Computed values

Formula; Space group; Theory; Compression modulus [GPa]
CaIn2PbBr6; R3; SevenNet-0 (machine-learned potential); 22